We ran r2SCAN+rVV10 on CsAuBr6 (space group P-1) and found that its gap slope with pressure is -22.4 meV/GPa, its theoretical gap slope with log volume is 0.25 eV, its theoretical least direct gap slope with log volume is 0.82 eV and its hydrostatic bulk modulus is 11.3 GPa.